Simulation summary

r²SCAN gives a S-site vacancy paired with interstitial H in 2H-WS2 (C_3v-symmetric center with charge +1, 2H host at measured lattice parameters) a mean H–W distance (defect H to 3 W neighbours) of 2.043 angstrom and a net spin magnetic moment of 0 μB.